Computed values

Zn$_{3}$Se$_{2}$Te in I$\bar{4}$m2 was studied in MACE-MPA-0 (machine-learned potential), where its volume equals 25.7 Å^3/atom. the CuRh$_{8}$ (110) surface in I4/mmm (11.3 Å slab) was studied in r2SCAN+SOC (remark: doubtful: it includes the strain energy of another functional's geometry), where its surface energy σ equals 2.52 J/m². Within r2SCAN+D3(BJ), a two-dimensional (2D) nanosheet of W$_{2}$TaS$_{4}$Se$_{2}$ in Cm (2 ML) is found to have an energy of cleavage of 0.51 J/m². VInCsCl$_{6}$ in P312 was studied in r2SCAN+rVV10 (remark: not the ground state; doubtful), where its directional harmonic mean hole mass ⟨1/m$_{h}$*⟩⁻¹ equals 6.982 m_e. The (11-20) surface of CuGeAsS in R3m (9.6 Å film) was studied in SevenNet-0 (machine-learned potential), where its surface energy σ equals 0.36 J/m². A neutral H interstitial in MnZnFe4O8 in F-43m (28-atom cell) was studied in r2SCAN, where its N(E) within ~0.4 eV of E$_{F}$ equals 0.299 states/eV per atom, its spin polarization near E$_{F}$ equals -33.75 %, its total spin moment per cell equals 49 μ_B and its largest local magnetic moment (spin contribution) equals 4.239 μ_B. the NiCo$_{3}$Fe$_{3}$ (110) surface in I4mm (5.2 Å slab) was studied in r2SCAN, where its N(E) within ~0.2 eV of E$_{F}$ equals 0.804 states/eV per atom, its spin polarization near E$_{F}$ equals -65.01 % and its largest local magnetic moment (spin contribution) equals 3.201 μ_B. Within r2SCAN, the orthorhombic TiGdO$_{3}$ (100) surface (8.4 Å slab) (remark: doubtful: it includes the strain energy of another functional's geometry) is found to have a surface energy σ of 1.25 J/m². Within LDA, Co$_{2}$Ir in C2/m (remark: doubtful: it includes the strain energy of another functional's geometry) is found to have a ΔH$_{f}$ of 0.08 eV atom⁻¹. the CaSr$_{2}$O$_{3}$ (10$\bar{1}$0) surface in P$\bar{3}$m1 (6.1 Å slab) was studied in PBEsol, where its VBM depth below vacuum equals 3.33 eV. A two-dimensional (2D) nanosheet of VMoSe$_{2}$Te$_{2}$ in Pm (2 ML) was studied in v2-sregTM, where its magnetization M equals 0.13 μB per atom. Within r2SCAN, the Pt$_{5}$Fe$_{4}$Nb (110) surface in P4/mmm (7.7 Å slab) is found to have a magnetization M of 1.39 μB per atom. Within HSE06, LuSeO$_{3}$F in P2$_{1}$/m is found to have a calculated max. energy gap near E$_{F}$ of 5.542 eV and a calculated HOMO-LUMO gap of 5.542 eV. Within PBEsol, Pb$_{5}$SSe$_{2}$Te$_{2}$ in Immm is found to have a ΔH$_{f}$ of -0.45 eV atom⁻¹. La8As5S3 in R-3m was studied in PBEsol, where its elastic modulus C$_{33}$ equals 113.1 GPa, its elastic modulus C$_{44}$ equals 63.99 GPa, its ν$_{VRH}$ equals 0.260, its longitudinal sound velocity v$_{l}$ (polycrystalline) equals 4.735 km s⁻¹, its transverse acoustic velocity v$_{T}$ in polycrystalline form equals 2.698 km s⁻¹ and its Θ$_{D}$ (elastic) equals 297.5 K. Within r2SCAN, the (110) surface of NiTaO4 in I41md (11.6 Å film) is found to have a surface energy σ of 1.10 J/m². The neutral v$_\text{Te}$ defect (site 7 of 7) in Mo$_{4}$STe$_{7}$ in P1 (vs. pure elements, 24 atoms/cell) was studied in optB88-vdW (remark: doubtful: it includes the strain energy of another functional's geometry), where its energy of formation equals 2.34 eV. The neutral Y$_\text{Pd}$ defect in AlPd$_{2}$Y in P6$_{3}$/mmc (vs. pure elements, 32 atoms/cell) was studied in AM05 (remark: doubtful: it includes the strain energy of another functional's geometry), where its energy of formation equals 2.44 eV. Within r2SCAN, the (11-20) surface of LiReO3 in R3c (7.6 Å film) is found to have an average nearest-neighbor distance of 1.857 Å, a film thickness (nucleus to nucleus) of 7.590 Å and a shortest nearest-neighbor distance of 1.736 Å. The neutral C$_\text{N}$ defect in Zr$_{3}$Hf$_{3}$C$_{4}$N$_{2}$ in P$\bar{3}$m1 (vs. pure elements, 36 atoms/cell) was studied in PET-MAD-S 1.6 (machine-learned potential), where its energy of formation equals 1.96 eV. Within HSE06, the Zr$_\text{Ca}$ defect in CoFeCaC$_{2}$ in I$\bar{4}$m2 (1/5 substitution) is found to have a substitution energy E$_{sub}$ of 0.72 eV. Ni$_{7}$TaAs$_{2}$ in I4/mmm was studied in r2SCAN, where its volume equals 12.8 Å^3/atom. Within HSE06, a (001)-oriented film of YbLiO$_{2}$ (ca. 7 Å thick) is found to have an electron work function of 4.27 eV. Within PBEsol, the Sn$_{6}$CuAu$_{3}$Pd$_{2}$ (110) surface in C2/m (8.2 Å slab) is found to have a N(E) within ~0.2 eV of E$_{F}$ of 0.474 states/eV per atom.